Computed values

In5AsSb4 in Cm, monoclinic
functional: HSE06
formation energy from the elements: -0.2 eV/atom

Zn4HgSTe4 in R3m, rhombohedral, +0.5% uniaxial strain along [1-100]
functional: PET-MAD-S 1.6 (machine-learned potential)
lowest q = 0 optical phonon frequency ν_opt (minus sign if imaginary): 21.87 1/cm

Zr3NbPd2 in P4/mmm
functional: MACE-MPA-0 (machine-learned potential)
elastic modulus C44: 31.74 GPa
isotropic Poisson ratio (VRH): 0.405
aggregate compressional wave velocity VP: 4.323 km/s
S-wave velocity of the polycrystalline material: 1.728 km/s
Debye temperature derived from elastic moduli: 216.5 K

Ta-Mo compound TaMo5 in P2/m, monoclinic
functional: r²SCAN
lattice parameter a: 4.482 Å
b lattice parameter: 4.489 Å
c-axis length: 5.263 Å
density: 11.45 g cm⁻³
avg. NN distance rNN: 2.735 Å
β angle of the conventional unit cell: 115.2 degrees

InAlPAs in Pmm2, +3% biaxial strain in the (001) plane
functional: r²SCAN
lattice parameter a: 4.193 Å
b lattice parameter: 4.221 Å
c-axis length: 5.605 Å
density: 4.147 g cm⁻³
avg. NN distance rNN: 2.481 Å
shortest center-to-vertex distance in the P coordination polyhedron: 2.430 Å

Ba-Sr-Au-Ag compound BaSrAuAg in F-43m, cubic
functional: r²SCAN
average DOS within approximately ±0.2 eV of the Fermi level: 0.714 states/eV per atom
average electron speed at the Fermi level: 5.261 10⁵ m/s
unscreened plasma energy averaged over polarisation directions: 4.486 eV
ρ × λ (directional average): 14.17 10⁻¹⁶ Ω m²

CoSrO6I in P312, trigonal
functional: rMGGAC
remark: doubtful
directionally averaged hole effective mass (harmonic mean): 5.282 m₀

Te4Sb3AsBr4 in Cm, monoclinic
functional: r²SCAN+D3(BJ)
cell volume per atom: 33 Å^3/atom

VRu2 in Immm, on the lattice of VNi2
functional: PBEsol
lowest q = 0 optical phonon frequency ν_opt (minus sign if imaginary): 143.9 1/cm

1T-HfSe2 in P-3m1, -1% uniaxial strain along [11-20]
functional: HSE06+D3(BJ)
theoretical band-gap energy: 1.0 eV
lab value: unstrained HfSe2 (P-3m1): band gap = 1.1 eV

In4BPAs4 in Imm2
functional: PBEsol
lowest q = 0 optical phonon frequency ν_opt (minus sign if imaginary): -111.6 1/cm

Fe-Co-Ni compound FeCoNi2 in P4/mmm, tetragonal, +2% biaxial strain in the (001) plane, other dimensions held
functional: MACE-MPA-0 (machine-learned potential)
remark: without LO-TO splitting
maximum zone-center phonon frequency (no LO-TO splitting): 230 1/cm